- trigonal Al3Ga3PSb5 (space group P3m1), V(Al)^{0} (site 2 of 3), 36-atom supercell: DFT (LDA) calculated occupied-unoccupied gap 0.000 eV
- tetragonal CaCdO2 (space group P4/mmm), Al(Cd), +3.6% biaxial strain in the (001) plane, 1/8 doping: optB88-vdW calculated occupied-unoccupied gap 0.000 eV
- orthorhombic ordered In0.25Al0.75As0.25P0.25Sb0.5 (space group Pmm2), In(P)^{0}, 32-atom supercell: DFT-PBE calculated occupied-unoccupied gap 0.000 eV
- CaB6 (space group Pm-3m): AM05 calculated occupied-unoccupied gap 0.000 eV
- trigonal ordered In0.5Ga0.5S0.25Se0.75 (space group P3m1), Pb(In) (next to 1 Ga and 3 S), 12.5% Pb-doped: PBE+D3 (remark: doubtful: the moment doesn't fit the electron count, so bands are partly filled on this k-mesh) calculated occupied-unoccupied gap 0.000 eV
- trigonal ordered InAs0.5Sb0.5 (space group P3m1), Sb(As)^{0}, 36-atom supercell: DFT-PBE calculated occupied-unoccupied gap 0.000 eV
- cubic OSSn (space group P2_13), Cu(i)^{0}, 24-atom supercell: revPBE+D3(BJ) calculated occupied-unoccupied gap 0.000 eV
- orthorhombic Pb3S2Se (space group Cmmm), In(Pb) (site 2 of 4), 16.7% In-doped: mBJ calculated occupied-unoccupied gap 0.000 eV
- zinc-blende InAs (space group F-43m), neutral As interstitial, 32-atom cell: DFT-PBE calculated occupied-unoccupied gap 0.000 eV
- cubic Cu2Ni (space group Fm-3m), Mn(Ni), 1/8 substitution: DFT (r2SCAN) (remark: doubtful: the moment doesn't fit the electron count, so bands are partly filled on this k-mesh) calculated occupied-unoccupied gap 0.000 eV
- trigonal ordered Si0.5Ge0.5 (space group P3m1), V(Si)^{0} (site 2 of 6), 48-atom supercell: hybrid DFT (HSE06) (remark: doubtful: the moment doesn't fit the electron count, so bands are partly filled on this k-mesh) calculated occupied-unoccupied gap 0.000 eV, net magnetic moment of the simulation cell (spin only) 1 μ_B, largest single-site spin moment (m_max) 0.173 μ_B
- NbP (space group I41md), neutral Nb vacancy, 36-atom cell: DFT-PBE calculated occupied-unoccupied gap 0.000 eV
- rhombohedral C5PbSi4 (space group R3m), V(Si)^{0} (site 2 of 4), 30-atom supercell: hybrid DFT (HSE06) (remark: doubtful: the moment doesn't fit the electron count, so bands are partly filled on this k-mesh) calculated occupied-unoccupied gap 0.000 eV, net magnetic moment of the simulation cell (spin only) 1.5 μ_B, largest single-site spin moment (m_max) 0.385 μ_B
- thortveitite-type O7Sc2Si2, Ti(Sc), 1/10 substitution: hybrid DFT (HSE06) calculated occupied-unoccupied gap 3.337 eV, net magnetic moment of the simulation cell (spin only) 1 μ_B, largest single-site spin moment (m_max) 0.739 μ_B
- orthorhombic ordered Ga0.75Al0.25Sb0.5As0.5 (space group Pmm2), Sb(Al)^{0} (next to 4 Sb), 32-atom supercell: DFT (r2SCAN) calculated occupied-unoccupied gap 0.000 eV
- cubic PdTe2 (space group Pa-3): HSE06@PBE (remark: doubtful) calculated occupied-unoccupied gap 0.153 eV
- monoclinic As2Nb (space group C2/m), Nb(i)^{0}, 36-atom supercell: DFT-PBE calculated occupied-unoccupied gap 0.000 eV
- trigonal CSi (space group P3m1), V(C)^{0} (site 2 of 3), 24-atom supercell: DFT-PBEsol calculated occupied-unoccupied gap 0.000 eV
- IrCo3Si4 (space group R3), Ge substituting for Si (next to 6 Co, 1 Ir and 6 Si), 25% Ge: WC calculated occupied-unoccupied gap 0.000 eV
- triclinic As3Ga2In4P3 (space group P1), V(In)^{0} (site 4 of 4), 24-atom supercell: DFT (LDA) calculated occupied-unoccupied gap 0.000 eV
- hexagonal ordered GaTe0.5Se0.5 (space group P-6m2), Si(Ga) (next to 1 Ga and 3 Te), 1/16 substitution: PBE+D3(BJ) calculated occupied-unoccupied gap 0.000 eV
- tetragonal ordered Ge0.75Si0.25 (space group P-4m2), V(Si)^{0}, 32-atom supercell: DFT-PBEsol calculated occupied-unoccupied gap 0.000 eV
- trigonal ordered Sn0.75Ge0.25Se2 (space group P-3m1): PBE+D3 calculated occupied-unoccupied gap 0.000 eV
- trigonal MoSeTe3Ti (space group P3m1): rev-vdW-DF2 calculated occupied-unoccupied gap 0.000 eV, calculated widest band gap in the vicinity of the Fermi level 0.201 eV